{"compound": "Ta-Nb compound TaNb15", "space_group": "Cmmm, #65", "system": "V(Nb)^{0} (site 3 of 7), 32-atom host supercell", "method": "r2SCAN", "density of states within about 0.4 eV of the Fermi energy [states/eV per atom]": 1.320}
{"compound": "Mn-Pd-Cu compound Mn2Pd5Cu", "space_group": "I4/mmm, #139", "system": "Co(Cu), 1 in every 4 substituted", "method": "PBEsol", "density of states within about 0.4 eV of the Fermi energy [states/eV per atom]": 0.795, "degree of spin polarisation around E_F [%]": 2.61, "total spin moment m_s of the cell [μB]": 37.63, "largest atomic spin magnetic moment [μB]": 3.888}
{"compound": "NaLiCaMgBr6", "space_group": "R3, #146", "method": "OFR2", "remark": "doubtful: it includes the strain energy of another functional's geometry", "energy relative to the composition-weighted average of Li2CaMgBr6 and Na2CaMgBr6 in their R3 forms [meV/atom]": 7.332}
{"compound": "TiMnPtAl", "space_group": "F-43m", "system": "Sc substituting for Ti, 1 in 8", "method": "PBEsol", "remark": "doubtful: the moment doesn't fit the electron count, so bands are partly filled on this k-mesh", "total spin moment m_s of the cell [μB]": 0.778, "largest atomic spin magnetic moment [μB]": 0.159}
{"compound": "C11b Cr2Al", "space_group": "I4/mmm, #139", "system": "Zn(Cr), 1 in every 18 substituted", "method": "PBEsol", "ΔE_sub [eV]": 0.74}
{"compound": "Sr-Ca-Au compound Sr2CaAu2", "space_group": "P4/mbm, #127", "method": "r2SCAN", "density of states within about 0.4 eV of the Fermi energy [states/eV per atom]": 0.581}
{"compound": "gold mercury oxide Au2HgO4", "space_group": "I41/a, #88", "method": "PBEsol", "hole effective mass m_h* harmonically averaged over directions [mₑ]": 2.202}
{"compound": "potassium indium chloride KInCl3", "space_group": "R-3, #148", "method": "r2SCAN", "formation energy [eV atom⁻¹]": -1.67}